Computed values

When Ca<sub>3</sub>La<sub>2</sub>Pd<sub>4</sub> (P2<sub>1</sub>/c, monoclinic) is calculated with DFT (r2SCAN), the electronic density of states at the Fermi level N(E<sub>F</sub>) is 0.44 per eV per atom.

We ran DFT (r2SCAN) on La2Ni3ZnAs4 (P-4m2) and found that its electronic density of states at the Fermi level N(E<sub>F</sub>) is 0.40 per eV per atom.